intermetallic CrCo3 (space group Pm-3m) by LDA => volume 9.8 Å³ per atom
magnesium gold gallium selenide (Mg2AuGaSe4) (space group I-42m) by r2SCAN => calculated smallest direct gap 1.347 eV
Lu3ScSe3O4 (space group Amm2) by r2SCAN => density 7.912 g/cm³, mean distance to the nearest neighbour 2.286 Å, lattice constant a 8.177 Å, lattice constant b 3.712 Å, lattice constant c 12.04 Å, mean distance from the Se site to its first shell of neighbours 3.126 Å
ordered GeS0.25Se0.5Te0.25 (space group Cmmm) by MN12-SX => calculated band gap 0.97 eV
lanthanum gold nitride (La3AuN3) (space group P4/mmm) by LDA (remark: doubtful: it includes the strain energy of another functional's geometry) => formation energy -1.39 eV per atom
Ca4H6BrCl (space group C2/m) by PBEsol (remark: without LO-TO splitting) => highest zone-center phonon 1123 cm⁻¹
barium bromide (Ba2Br5) (space group Ibam) by HSE06 => volume 33.3 Å³ per atom
MgCu2SiSTe3 (space group Cm) by MACE-MPA-0 (machine-learned potential) => shear modulus (Hill average) 18.07 GPa, Young's modulus (Hill average) 48.24 GPa, Poisson's ratio (Hill average) 0.335, longitudinal speed of sound in a polycrystal 3.923 km/s, transverse speed of sound in a polycrystal 1.953 km/s, elastic Debye temperature 220.1 K
Ca3PBr3 (space group Pm-3m) by HSE06 => volume 29.1 Å³ per atom
intermetallic RuNiZn2 (space group P4/mmm) by r2SCAN => density 9.678 g/cm³, mean distance to the nearest neighbour 2.504 Å, lattice constant a 2.910 Å, lattice constant c 5.888 Å, mean distance from the Ru site to its 12 nearest neighbours 2.694 Å
Pd2Tl3 (space group P-3m1), -2.4% biaxial strain in the (10-10) plane, other dimensions held by HSE06 => density of states within about 0.2 eV of the Fermi level 0.227 states/eV per atom, energy relative to the unstrained cell 14.33 meV/atom, mean in-plane stress, positive in tension -4.661 GPa
ordered Ba1.5Sr0.5N2Cl (space group P1) by r2SCAN => density 4.582 g/cm³, mean distance to the nearest neighbour 2.150 Å, lattice constant a 4.273 Å, lattice constant b 7.075 Å, lattice constant c 7.961 Å, mean distance from Sr to its 5 nearest neighbours 2.665 Å
ordered Sn0.5Ge0.5S2 (space group P21) by rev-vdW-DF2 => electron effective mass 0.40 electron masses
Cu2Te2S (space group C2/m), -3% biaxial strain in the (001) plane by PBEsol => lowest optical phonon at the zone centre (negative if imaginary) 34.46 cm⁻¹
rhodium nickel silicide (RhNiSi2) (space group P4mm) by RPA@r2SCAN => formation energy -0.50 eV per atom
RbLi2SbBr6 (space group R-3) by mBEEF => volume 34.8 Å³ per atom